Calculated properties

Ge dangling bond (backed by two Si and one Ge) with N in place of the Ge near the interface of SiO2 on relaxed Si0.5Ge0.5(001), at a depth of 1.4 Å in the Si0.5Ge0.5 from interface 1 | HISS (remark: one site in one model; shallow levels aren't counted) | charge state stable throughout the band gap of Si0.5Ge0.5: 0.00 e